Calculated properties

TiW₂Pt₂Al₃ (#99) was studied in HISS+SOC, where its average volume per atom equals 15.0 A^3/atom.
Hg5S4Te (R3m) was studied in PBEsol+D3(BJ), where its average volume per atom equals 26.6 A^3/atom.